DFT results

[HSE] cubic Mo4HfSc in F-43m, at 10 GPa: cell volume per atom = 17.0 Å³ per atom
[r²SCAN] orthorhombic Cs2Te in Pnma: cell volume per atom = 53.2 Å³ per atom